When InGa4ScN6 (space group P3m1) (with the lattice vectors of InGa4AlN6) is calculated with PBEsol, the calculated minimum direct energy gap is 1.125 eV.

When P2O2Te (space group I4/mmm) is calculated with PBEsol, the density is 5.336 g/cm³, the mean nearest-neighbour distance is 2.229 Å, the lattice parameter along the a axis is 3.481 Å, the c is 11.38 Å and the avg. NN distance at the Te site (22 neighbors) is 3.310 Å.

When MgZnO2 (space group P-4m2) (+0.75% (001) biaxial strain) is calculated with rigid-ion Morse (force field), the ΔE vs. the undeformed cell is 0.270 meV per atom and the mean biaxial stress (tension positive) is 0.473 GPa.

When Cr2Te3 (space group R-3) is calculated with PBE, the E_form is -0.20 eV atom⁻¹.

We ran PBEsol on RbBiF4 (space group R-3m) and found that its volume is 18.1 Å^3/atom.

We ran GLLB-SC on GeBi3SbTe7 (space group P3m1) (+2.4% (0001) biaxial strain) and found that its orientationally averaged effective hole mass (harmonic average) is 0.141 m_e.

We ran MACE-MPA-0 (machine-learned potential) on Ba4GaTaO8 (space group C2/m) (uniaxial strain ε = +2.4% along [100]) and found that its volume is 16.5 Å^3/atom.

When Ir2GaSn (space group P-6m2) is calculated with PET-OMAD-S (machine-learned potential), the K0 is 165 GPa.

We ran GLLB-SC on vacancy-ordered double perovskite Rb2SnBr6 (+1% biaxial strain parallel to (110), zero out-of-plane strain) and found that its effective mass of electrons is 0.49 m_e.

We ran PBE+D3(BJ) on Mo3ReSe8 (space group Pmm2) and found that its E_form is -0.55 eV atom⁻¹.

We ran PW91 on Ga4PAs3 (space group P3m1) (under 6 GPa pressure) and found that its orientationally averaged effective hole mass (harmonic average) is 0.150 m_e.

We ran PBE on PtNi3Ge4 (space group Pm) (-1% (100) biaxial strain) and found that its lattice parameter along the a axis is 5.526 Å, its b lattice parameter is 3.529 Å, its c is 5.916 Å, its density is 9.523 g/cm³, its mean nearest-neighbour distance is 2.391 Å and its shortest center-to-vertex distance in the Pt coordination polyhedron is 2.454 Å.

When PtCo3Ge2Si2 (space group Pm) (under 3 GPa pressure) is calculated with rev-vdW-DF2, the volume is 13.2 Å^3/atom.

We ran PBEsol on Li2TaNbO6 (space group R3) (uniaxial strain ε = -2.25% along [0001]) and found that its ΔE vs. the undeformed cell is 3.674 meV per atom and its uniaxial normal stress (compression negative) is -4.767 GPa.

When CdInAlO4 (space group Imma) (+1.5% biaxial strain in the (001) plane) is calculated with MACE-MPA-0 (machine-learned potential), the volume is 12.7 Å^3/atom.

When Ti2Ir3Pt3B2 (space group P4mm) (at 6 GPa) is calculated with r2SCAN+SOC, the mean density of states in a window of roughly ±0.2 eV centred on EF is 0.458 states/eV per atom.